DFT results

* wurtzite GaN, defect pair of a substitutional iron impurity at the gallium site and a substitutional magnesium impurity at the gallium site (Fe_Ga–Mg_Ga), charge -1, spin 5/2, about Cs symmetry, nucleus: Ga with 4 N at 1.91 to 1.96 Å, 3.21 Å from the atom with the most spin, mean of 2 alike: DD-PBE0 on HSE06 geometries ⁶⁹Ga quadrupolar coupling constant CQ -11.0 MHz, spin density integrated over the atom's Voronoi cell 0.009 electrons